at 0 K, r²SCAN+rVV10 gives Mg3MoN4 in Pmn21 a maximum clamped Pockels coefficient r^S of 1.05 pm/V, a largest n³r at constant strain of 11.7 pm/V and a best-direction ratio of clamped n³r to the dielectric constant along the field of 1.18 pm/V.
at 0 K, r²SCAN+rVV10 gives BiAs2S4 in P1 a maximum clamped Pockels coefficient r^S of 17.88 pm/V, a largest n³r at constant strain of 562.8 pm/V and a best-direction ratio of clamped n³r to the dielectric constant along the field of 21.12 pm/V.
at 0 K, r²SCAN gives Sr2CdAs2 in Cmc2_1 a maximum clamped Pockels coefficient r^S of 1.12 pm/V, a maximum clamped n³r/ε (ε along the applied field) of 1.81 pm/V and a clamped n³r along the optimal direction of 28.7 pm/V.
at 0 K, r²SCAN gives chalcopyrite CuBS2 a maximum clamped Pockels coefficient r^S of 0.78 pm/V, a maximum clamped n³r/ε (ε along the applied field) of 1.86 pm/V and a clamped n³r along the optimal direction of 16.8 pm/V.
at 0 K, r²SCAN predicts that Cd2ZnS3 in Imm2 has a maximum clamped Pockels coefficient r^S of 3.31 pm/V, a maximum clamped n³r/ε (ε along the applied field) of 4.77 pm/V and a clamped n³r along the optimal direction of 43.0 pm/V.
at 0 K, r²SCAN predicts that ordered Cd0.5Zn0.5Te0.25Se0.75 in C2 has a maximum clamped Pockels coefficient r^S of 4.37 pm/V, a maximum clamped n³r/ε (ε along the applied field) of 7.72 pm/V and a clamped n³r along the optimal direction of 79.8 pm/V.
at 0 K, r²SCAN+rVV10 gives Nd2Be2SiO7 in P-421m a maximum clamped Pockels coefficient r^S of 0.45 pm/V, a clamped n³r along the optimal direction of 2.91 pm/V and a best-direction ratio of clamped n³r to the dielectric constant along the field of 0.29 pm/V.
at 0 K, r²SCAN+rVV10 predicts that Nb3TeI7 in R3m has a maximum clamped Pockels coefficient r^S of 11.51 pm/V, a largest n³r at constant strain of 155.3 pm/V and a best-direction ratio of clamped n³r to the dielectric constant along the field of 26.40 pm/V.